DFT results

When Cs2NdHoO4 [P-3m1] is calculated with DFT-r2SCAN, the in-plane (ab) electron effective mass is 0.43 m0 and the effective electron mass in the c direction is 0.74 m0.